{"compound": "rhombohedral TaLaBa2O6", "space_group": "R-3", "method": "DFT-PBE", "calculated band gap [eV]": 3.72}
{"compound": "monoclinic V2NbHfO8", "space_group": "C2/m", "system": "spins ferromagnetic", "method": "DFT-PBE", "calculated band gap [eV]": 0.00}
{"compound": "orthorhombic CoRhRuNb", "space_group": "Pmmm", "system": "+1.5% biaxial strain in the (001) plane", "method": "DFT (LDA)", "calculated band gap [eV]": 0.00}
{"compound": "2H-SiC", "space_group": "P63mc", "system": "-1% biaxial strain in the (0001) plane", "method": "GW (G₀W₀@PBE)", "calculated band gap [eV]": 3.01, "experiment": "unstrained SiC (2H, P63mc): band gap = 3.2 eV"}